Calculated properties

We ran r2SCAN+rVV10 on Al0.67Sc0.33N (wurtzite), Ca content 2.08% and Si content 2.08% of cation sites (zero external stress, random alloy modelled by one Al30Sc16SiCaN48 SQS) and found that its effective coordination number of Si is 4.0, its mean bond distance of Si to its bonded neighbours is 1.790 angstrom, its effective coordination number of N is 3.7 and its mean bond distance of N to its bonded neighbours is 1.946 angstrom. When polar orthorhombic (Pca21) HfO2 with Si on 3.12% of the cation sites and Ti on 3.12% of the cation sites (stress-free, one quasi-random Hf30SiTiO64 cell) is calculated with r2SCAN+rVV10, the effective coordination number of Si is 4.9, the mean bond distance of Si to its bonded neighbours is 1.787 angstrom, the effective coordination number of Hf is 6.6, the mean bond distance of Hf to its bonded neighbours is 2.122 angstrom, the effective coordination number of Ti is 5.8 and the mean bond distance of Ti to its bonded neighbours is 1.998 angstrom. When a (100)-oriented TiO2/SiO2 superlattice in the rutile structure (3 + 3 cation planes per period, cell relaxed to zero stress, P2/m) is calculated with r2SCAN+rVV10 (remark: not checked against measurements), the effective coordination number of Si is 6, the max. Si displacement from ideal site is 0.21 angstrom and the max. O displacement from ideal site is 0.28 angstrom. When tetragonal (P42/nmc) ZrO2 with Si on 6.25% of the cation sites (clamped to the polar phase's (111) plane at +1% biaxial strain, in its own lowest orientation, one quasi-random Zr30Si2O64 cell) is calculated with r2SCAN+rVV10 (remark: the tetragonal cell is distorted, and is tetragonal only on average), the effective coordination number of Si is 4.0, the mean bond distance of Si to its bonded neighbours is 1.673 angstrom, the effective coordination number of Zr is 6.4, the mean bond distance of Zr to its bonded neighbours is 2.136 angstrom, the effective coordination number of O is 3.0 and the mean bond distance of O to its bonded neighbours is 2.075 angstrom. We ran r2SCAN+rVV10 on polar orthorhombic (Pca21) HfO2 with Si on 6.25% of the cation sites (clamped to the polar phase's (001) plane at 0% biaxial strain, in its own lowest orientation, one quasi-random Hf30Si2O64 cell) and found that its effective coordination number of Si is 5.3, its mean bond distance of Si to its bonded neighbours is 1.803 angstrom, its effective coordination number of Hf is 6.4, its mean bond distance of Hf to its bonded neighbours is 2.116 angstrom, its effective coordination number of O is 3.1 and its mean bond distance of O to its bonded neighbours is 2.080 angstrom. When polar orthorhombic (Pca21) ZrO2 with Si on 6.25% of the cation sites (stress-free, one quasi-random Zr30Si2O64 cell) is calculated with r2SCAN+rVV10, the effective coordination number of Si is 4.8, the mean bond distance of Si to its bonded neighbours is 1.736 angstrom, the effective coordination number of Zr is 6.4, the mean bond distance of Zr to its bonded neighbours is 2.131 angstrom, the effective coordination number of O is 3.0 and the mean bond distance of O to its bonded neighbours is 2.083 angstrom. We ran r2SCAN+rVV10 on tetragonal P42/nmc Hf0.5Zr0.5O2 with Si substituting 6.25% of the cations (in-plane lattice fixed to the polar phase's (111) plane at -1% biaxial strain, most stable orientation of this phase, one Hf15Zr15Si2O64 special quasirandom structure) (remark: the tetragonal cell is distorted, and is tetragonal only on average) and found that its effective coordination number of Si is 4.0, its mean bond distance of Si to its bonded neighbours is 1.670 angstrom, its effective coordination number of Hf is 6.2, its mean bond distance of Hf to its bonded neighbours is 2.116 angstrom, its effective coordination number of Zr is 6.7 and its mean bond distance of Zr to its bonded neighbours is 2.149 angstrom. We ran r2SCAN+rVV10 on calcium and silicon co-doped zinc blende Al0.67Sc0.33N, 4.17 at.% Ca and 4.17 at.% Si on the cation sublattice (zero external stress, random alloy modelled by one Al28Sc16Si2Ca2N48 SQS) and found that its effective coordination number of Si is 4.0, its mean bond distance of Si to its bonded neighbours is 1.787 angstrom, its effective coordination number of N is 3.7 and its mean bond distance of N to its bonded neighbours is 1.949 angstrom. We ran r2SCAN+rVV10 on tetragonal P42/nmc HfO2 with Si substituting 3.12% of the cations (zero external stress, random alloy modelled by one Hf31SiO64 SQS) and found that its effective coordination number of Si is 4.0, its mean bond distance of Si to its bonded neighbours is 1.675 angstrom, its effective coordination number of Hf is 6.5, its mean bond distance of Hf to its bonded neighbours is 2.130 angstrom, its effective coordination number of O is 3.1 and its mean bond distance of O to its bonded neighbours is 2.102 angstrom. We ran r2SCAN+rVV10 on antipolar Pbca Hf0.5Zr0.5O2 co-doped with 6.25% Al and 3.12% Si on the cation sublattice and charge-compensated by 1.56% vacancies on the O sublattice (zero external stress, random alloy modelled by one Zr15Hf14Al2SiO63 SQS) and found that its effective coordination number of Si is 4.0, its mean bond distance of Si to its bonded neighbours is 1.661 angstrom, its effective coordination number of O is 3.2 and its mean bond distance of O to its bonded neighbours is 2.090 angstrom.